Task: estimate the PBEsol result for hexagonal Sc₂TiNbCN₃ [P6₃mc, no. 186].
Answer: bulk elastic modulus 260 GPa

Task: estimate the r2SCAN result for tetragonal LiMgMn₂GeAs [P4mm, no. 99].
Answer: mean linear thermal expansion coefficient at 300 K within the full quasi-harmonic approximation (r2SCAN) 20.4 ppm/K and absolute ratio of negative- to positive-Grüneisen mode contributions to thermal expansion at 300 K, calculated with r²SCAN 0.00 %

Task: estimate the r2SCAN+rVV10 result for monoclinic BiS₂ [C2/m, no. 12].
Answer: volume 24.0 Å³ per atom

Q: What does r2SCAN give for monoclinic BaYAlTiO₆ [Pc, no. 7]?
A: The mass density is 5.75 g/cc and the E_coh is 6.58 eV per atom.

Task: estimate the perturbation theory (r2SCAN) result for rhombohedral ScInSe₂ [R3̄m, no. 166] (temperature: 600, bands: hse06, carriers: electrons, doping: 19).
Answer: ε_∞ (AMSET input) 10.8

Q: What does r2SCAN give for CsSrLaNi6P6 [P4/nmm]?
A: The current spin polarization (I_maj − I_min)/(I_maj + I_min) is 0.00 %, the smallest unscreened plasma frequency for any polarisation direction is 0.26 eV, the largest principal plasma frequency is 4.94 eV, the bulk resistivity times mean free path, ρ_0λ is 14.4 10⁻¹⁶ Ω m², the resistivity–mean free path product along the most favorable axis is 9.6 10⁻¹⁶ Ω m² and the rms Fermi velocity is 4.50 10⁵ m/s.

Q: What does r2SCAN+rVV10 give for Ca9Sn3Si4O16I8 [P1]?
A: The bulk elastic modulus is 32 GPa.

Task: estimate the AMSET without the carriers' screening of phonons (r2SCAN's bands fitted to HSE06's, with spin-orbit coupling) result for CuAu2NbTeSe3 [Cm] (temperature: 600, bands: hse06, carriers: electrons, doping: 19).
Answer: μ_e (AMSET, 600 K) 23 cm² V⁻¹ s⁻¹, AMSET electron mobility along the second-best axis at 600 K 20 cm² V⁻¹ s⁻¹, polar optical phonon (POP) fraction of intrinsic electron scattering at 600 K 76 %, 1/τ_POP (electrons, pure crystal, 600 K) 44.9 per ps, electron mobility at n = 10¹⁹ cm⁻³ and 600 K (AMSET) 15 cm² V⁻¹ s⁻¹ and electrical conductivity at an electron concentration of 10¹⁹ cm⁻³ and 600 K (AMSET) 24 S/cm

Q: What does HSE06 give for MnGa2Ge [P42/mnm]?
A: The calculated minimum vertical gap between the valence and conduction bands is 0.26 eV.

Task: estimate the r2SCAN result for cubic Ba₂GdSbO₆ [Fm3̄m, no. 225] (remark: the magnetic order is undecided).
Answer: maximum local magnetic moment 6.83 Bohr magnetons, spontaneous magnetization 0.53 T and energetic preference for ferromagnetism over the lowest-lying alternative ordering 0.0 meV per magnetic atom

Q: What does r2SCAN give for trigonal Ca₃Pb₂Si₃O₁₁ [P3, no. 143]?
A: The total magnetic moment per atom is 0.00 μ_B/atom.

Task: estimate the PBEsol result for Zr5In3B [P63/mcm].
Answer: E_f -0.47 eV per atom